MoOI(ads) on Mo(321) | r2SCAN+rVV10//rev-vdW-DF2 (remark: the same calculation in rev-vdW-DF2 missed its lab check) | adsorption energy (negative if bound) -7.68 eV | formation energy (against Mo(s), HI(g), H2O(g) and H2(g)) -4.45 eV
BMe3 adsorbed on Si(100)-(2×1), with one Cl on each dimer atom, molecular adsorption, coverage 0.85 nm⁻² | rev-vdW-DF2//r2SCAN+rVV10 (remark: not checked against measurements) | adsorption energy (negative if bound) -0.25 eV
AlEt3 adsorbed on α-cristobalite SiO2(101) with 4.9 single silanols per nm², coverage 0.61 per nm², intact | HSE06-D3//r2SCAN+rVV10 (remark: the same calculation in r2SCAN+rVV10 missed its lab check; counts from the monomer, though the vapour can be largely dimers) | adsorption energy (negative if bound) -1.36 eV
MoF6 adsorbed on the fluorinated α-Al2O3(0001) surface with a bridging F density of 15.3 nm⁻², molecular adsorption, coverage 0.73 nm⁻² | RPA@PBEsol//r2SCAN+rVV10 (remark: not checked against measurements) | adsorption energy (negative if bound) -0.18 eV
AlMe3 adsorbed on bare Cu(111), coverage 1.14 per nm², intact | rev-vdW-DF2 (remark: the same calculation in r2SCAN+rVV10 missed its lab check; counts from the monomer, though the vapour can be largely dimers) | adsorption energy (negative if bound) -0.78 eV
CO adsorbed on hydroxylated wurtzite ZnO(0001), with 5.6 bridging OH per nm², coverage 0.92 per nm², intact | r2SCAN+rVV10 (remark: not checked against measurements; the slab has an unscreened polarization field; a bond of the surface opens) | adsorption energy (negative if bound) -0.89 eV
TiCl4 adsorbed on a bare InP(110) slab, molecular adsorption, coverage 0.68 nm⁻² | rev-vdW-DF2//r2SCAN+rVV10 (remark: the same calculation in r2SCAN+rVV10 missed its lab check) | adsorption energy (negative if bound) -1.01 eV
CH3CH2OH adsorbed on Ru(0001) precovered with 1.9 (EtCp) per nm², 1.59 nm² cell | optB88-vdW//rev-vdW-DF2 (remark: the same calculation in rev-vdW-DF2 missed its lab check on clean surfaces) | adsorption energy (negative if bound) -0.75 eV
atomic Cl adsorbed on hydroxylated anatase TiO2(001), with 4.7 terminal OH per nm², coverage of 0.78 × 10¹⁴ cm⁻² | r2SCAN+rVV10 (remark: not checked against measurements; the real surface's reconstruction is left out) | adsorption energy (negative if bound) -0.67 eV | adsorption energy (against half a free Cl2 molecule) 0.64 eV
tricarbonyl(2,3-dimethylbutadiene)ruthenium adsorbed on amorphous Si3N4 with 4.3 NH2 and 4.3 NH per nm², coverage 0.86 per nm², intact | RPBE-D3//r2SCAN+rVV10 (remark: not checked against measurements; one small patch, and a learned potential made the glass; the surface is metastable, as it has a lower form) | adsorption energy (negative if bound) -0.74 eV
tricarbonyl(2,3-dimethylbutadiene)ruthenium adsorbed on hydroxylated monoclinic HfO2(-111), with 2.3 terminal OH and 2.3 bridging OH per nm², molecular adsorption, coverage 0.76 nm⁻² | r2SCAN+rVV10 (remark: not checked against measurements) | adsorption energy (negative if bound) -1.13 eV
CH3CH2CH2CH3 adsorbed on Ru/Si-terminated CsCl-type RuSi(110) | optB88-vdW//rev-vdW-DF2 (remark: the same calculation in rev-vdW-DF2 missed its lab check) | adsorption energy (negative if bound) -0.53 eV | formation energy (against CH4(g) and H2(g)) 1.43 eV
CO on θ = 0.25 ML O (fcc hollows, 2×2) on Ir(111), molecular adsorption, coverage 0.98 nm⁻² | r2SCAN+rVV10 (remark: not checked against measurements) | adsorption energy (negative if bound) -2.39 eV
HCHO surface species on a NiSi2(111) slab with silicon termination | RPBE//rev-vdW-DF2 (remark: the same calculation in rev-vdW-DF2 missed its lab check) | adsorption energy (negative if bound) -0.89 eV | formation energy (against CH4(g), H2O(g) and H2(g)) 1.48 eV
I adsorbed on the Ni/Si-terminated NiSi(111) surface with 2.6 preadsorbed Si atoms per nm², supercell area of 1.16 nm² | rev-vdW-DF2 (remark: this method missed its lab check on clean surfaces) | adsorption energy (negative if bound) -2.49 eV | change in adsorption energy from the clean surface (positive if weaker) 0.31 eV
AlHMe2 adsorbed on bare W(110), molecular adsorption, coverage 0.88 nm⁻² | r2SCAN+rVV10 (remark: this method missed its lab check; counts from the monomer, though the vapour can be largely dimers; at best metastable, as a reacted form is lower in r2SCAN+rVV10) | adsorption energy (negative if bound) -3.10 eV
Ta(NtBu)(NEt2)3 adsorbed on bare C54-TiSi2(001), molecular adsorption, coverage 0.64 nm⁻² | r2SCAN+rVV10 (remark: not checked against measurements; partly dissociated, with a bond stretched by over 18%; the thin slab distorts; the surface is metastable, as it has a lower form; at best metastable, as a reacted form is lower in r2SCAN+rVV10; a bond of the surface opens) | adsorption energy (negative if bound) -2.60 eV
AlMe3 adsorbed on Ge(111), with one H on each top Ge atom, coverage 0.80 per nm², intact | rev-vdW-DF2//r2SCAN+rVV10 (remark: not checked against measurements; counts from the monomer, though the vapour can be largely dimers) | adsorption energy (negative if bound) -0.43 eV
CHF3 on the bare titanium (0001) surface, molecular adsorption, coverage 0.84 nm⁻² | vdW-DF2 (remark: the same calculation in r2SCAN+rVV10 missed its lab check) | adsorption energy (negative if bound) -0.23 eV
hexafluorobutadiene adsorbed on hydroxylated hexagonal La2O3(0001), with 10.0 OH per nm², molecular adsorption, coverage 0.83 nm⁻² | RPBE-D3//r2SCAN+rVV10 (remark: not checked against measurements; one of several forms of this termination; the surface is metastable, as it has a lower form; a bond of the surface opens) | adsorption energy (negative if bound) -1.12 eV
ZrCp(NMe2)3 adsorbed on hydroxylated bixbyite Y2O3(111), with 3.1 bridging OH per nm², coverage 0.52 per nm², intact | HSE06-D3//r2SCAN+rVV10 (remark: not checked against measurements) | adsorption energy (negative if bound) -2.14 eV
AlCl3 on the bare nickel (111) surface, molecular adsorption, coverage 1.20 nm⁻² | vdW-DF2 (remark: the same calculation in r2SCAN+rVV10 missed its lab check; counts from the monomer, though the vapour can be largely dimers; at best metastable, as a reacted form is lower in r2SCAN+rVV10) | adsorption energy (negative if bound) -1.07 eV
N2H4 on a suspended single layer of WSe2, molecular adsorption, coverage 0.66 nm⁻² | r2SCAN+rVV10 (remark: not checked against measurements) | adsorption energy (negative if bound) -0.27 eV
GaEt3 adsorbed on Si0.5Ge0.5(100), with OH on each dimer's Si and H on its Ge, on alternate sides of the row, coverage 0.82 per nm², intact | rev-vdW-DF2//r2SCAN+rVV10 (remark: not checked against measurements; one random arrangement of the alloy) | adsorption energy (negative if bound) -0.94 eV
RuO4 adsorbed on a bare Cu2O(111) slab, molecular adsorption, coverage 0.81 nm⁻² | HSE06-D3//r2SCAN+rVV10 (remark: not checked against measurements; partly dissociated, with a bond stretched by over 18%; a bond of the surface opens) | adsorption energy (negative if bound) -1.75 eV
Mo(NtBu)2(NMe2)2 adsorbed on hydroxylated monoclinic ZrO2(-111), with 4.5 bridging OH per nm², molecular adsorption, coverage 0.56 nm⁻² | rev-vdW-DF2//r2SCAN+rVV10 (remark: not checked against measurements; a bond of the surface opens) | adsorption energy (negative if bound) -1.59 eV
HfI4 precursor or reactant on an unpassivated monoclinic WO3(001) surface, molecular adsorption, coverage 0.92 nm⁻² | RPBE-D3//r2SCAN+rVV10 (remark: not checked against measurements) | adsorption energy (negative if bound) -1.24 eV
RuCp2 adsorbed on bare GaAs(110), coverage 0.74 per nm², intact | HSE06-D3//r2SCAN+rVV10 (remark: the same calculation in r2SCAN+rVV10 missed its lab check) | adsorption energy (negative if bound) -0.82 eV
Al(CH3)3 adsorbed on Al/Ni-terminated NiAl(110) precovered with 1.8 (Cp) per nm², 1.64 nm² cell | optB88-vdW//rev-vdW-DF2 (remark: the same calculation in rev-vdW-DF2 missed its lab check on clean surfaces) | adsorption energy (negative if bound) -1.13 eV
Mo(C6H6)2 surface species on a Mo3Si(110) slab with silicon termination | r2SCAN+rVV10//rev-vdW-DF2 (remark: the same calculation in rev-vdW-DF2 missed its lab check) | adsorption energy (negative if bound) -1.11 eV | formation energy (against Mo(s), CH4(g) and H2(g)) 14.91 eV
Co(EtCp)2 adsorbed on Al/Co-terminated CoAl(110) precovered with 1.9 CH3CH(CH2)CH3 per nm², supercell area of 1.6 nm² | rev-vdW-DF2 (remark: this method missed its lab check on clean surfaces; the program warned about an electronic state) | adsorption energy (negative if bound) -1.54 eV | change in adsorption energy from the clean surface (positive if weaker) 0.19 eV
CO adsorbed on N/Ti-terminated TiN(100) | r2SCAN+rVV10//rev-vdW-DF2 (remark: the same calculation in rev-vdW-DF2 missed its lab check) | adsorption energy (negative if bound) -0.94 eV | formation energy (against CH4(g), H2O(g) and H2(g)) 2.13 eV